Simulation summary

Within PET-OMat-S+D3(BJ) (machine-learned potential), Cs2Na2LiBr5 (C2/m) (remark: doubtful: the cell and its end members may not have kept one structure) is found to have a Cs2Li3Br5–Cs2Na3Br5 mixing energy (C2/m endmembers as reference) of 34.29 meV/atom.